Formula; System; Functional; Remark; Result
Si(001)-(2×1):H at an in-plane strain of −3.0%; "reaction Si2H6(g) + H* → SiH3* + SiH4(g) (exchange with a surface group; the molecule's Si atom gives one of its own H atoms to the leaving group, and takes the surface's) at a surface Si atom, surface cell area 2.22 nm²"; transition-state theory on ωB97M-V//r2SCAN+rVV10 with a CCSD(T) cluster correction; not checked against measurements; "log₁₀ of the rate of crossing the barrier from the gas, per free site, in s⁻¹, at p = 1 Torr and T = 400 °C -9.6; log₁₀ of the rate of crossing the barrier from the gas, per free site, in s⁻¹, at p = 1 Torr and T = 600 °C -6.7; log₁₀ of the rate of crossing the barrier from the gas, per free site, in s⁻¹, at p = 1 Torr and T = 800 °C -4.9; log₁₀ of the rate of crossing the barrier from the gas, per free site, in s⁻¹, at p = 1 Torr and T = 1000 °C -3.6; log10 of the surface reaction rate constant in s⁻¹, starting from the adsorbed state, at 400 °C -1.8; log10 of the surface reaction rate constant in s⁻¹, starting from the adsorbed state, at 600 °C 1.6"
(101) surface of α-cristobalite SiO₂ with a single-silanol density of 4.9 nm⁻²; etch step (*O)3SiCl + Cl2(g) → (*O)2SiCl2 + *OCl (Cl2 breaking the Si-O back bond), 1.63 nm² supercell; transition-state theory on r2SCAN+rVV10; "this method missed its lab check on barriers; a lower path may exist"; "base-10 logarithm of the reaction rate in s⁻¹ per unoccupied site, starting from the gaseous reactant at 1 Torr and 25 °C -41.8; base-10 logarithm of the reaction rate in s⁻¹ per unoccupied site, starting from the gaseous reactant at 1 Torr and 250 °C -23.1; base-10 logarithm of the reaction rate in s⁻¹ per unoccupied site, starting from the gaseous reactant at 1 Torr and 600 °C -13.1; log10 k (k in s⁻¹, reaction from the adsorbed state, 25 °C) -37.9; log10 k (k in s⁻¹, reaction from the adsorbed state, 250 °C) -16.8; log10 k (k in s⁻¹, reaction from the adsorbed state, 600 °C) -5.5"